Simulation summary

With RPBE, we obtain for boron grain-boundary diffusion along the CSL Σ5 (210)[001] symmetric tilt boundary in face-centred cubic rhodium (remark: the same calculation in r2SCAN missed its lab check) a segregation energy from its most stable site in bulk Rh (negative if bound) of -1.04 eV.